formula  space group  case  functional  lowest optical phonon at the zone centre (negative if imaginary) [cm⁻¹]
tetragonal Nb2RuNi  P4/mmm  lattice fixed to that of W2RuNi  hybrid DFT (HSE06)  106.7
tetragonal BaZnAsH  P4/nmm  -  PET-MAD-S 1.6 (machine-learned potential)  70.10